When the (111) L12 MnPt₃ surface is calculated with DFT (r2SCAN), the electron work function is 5.14 eV.

When the (101̄4) rhombohedral perovskite LaCuO₃ surface is calculated with DFT (r2SCAN), the electron work function is 5.84 eV.

We ran hybrid DFT (HSE06) on NaBiTeS (space group P4/nmm, no. 129) and found that its calculated band gap is 1.13 eV.

We ran hybrid DFT (HSE06) on Cs₃YAs₂ (space group Ibam, no. 72) and found that its calculated band gap is 1.21 eV.

We ran DFT (r2SCAN) on Sc₃SiS₂ (space group Immm, no. 71) and found that its mass density is 3.36 g/cm^3, its energy above the lowest-energy combination of other phases is 10 meV per atom, its cohesive energy is 5.48 eV/atom and its Fermi-level density of states is 0.29 per eV per atom.

We ran r2SCAN+rVV10 on Sn₂Nb₂O₇ (space group C2/c, no. 15) and found that its calculated minimum direct band gap is 1.53 eV.

We ran DFT (r2SCAN) on the (101) europium(II) metaborate surface (space group P2₁/c, no. 14) and found that its E_surf is 0.70 J/m^2.

When the (0001) Nb₂BS₂ surface (space group R3̄m, no. 166) is calculated with r2SCAN+rVV10, the electron work function is 5.91 eV.

We ran hybrid DFT (HSE06) on Ba₂CaB₂N₄ (space group Cmmm, no. 65) and found that its calculated minimum direct band gap is 3.32 eV and its calculated electronic band gap E_g with SOC included is 2.80 eV.

When La₃Tl₂ (space group P4₂/mnm, no. 136) is calculated with DFT (r2SCAN), the E_f is -0.44 eV/atom.

When the (111) L21 Rh₂MnPb surface is calculated with DFT (r2SCAN), the E_surf is 1.51 J/m^2.

We ran HSE06 (on a learned potential's structures, which DFT didn't relax again where its forces were small, with any size correction from that potential's own relaxations, and in HSE06's lattice) on BaCaTi₂O₆ (space group R3, no. 146) (ion: H, by: interstitial, directions: 3) and found that its 3D migration barrier of interstitial H (HSE06) is 0.38 eV.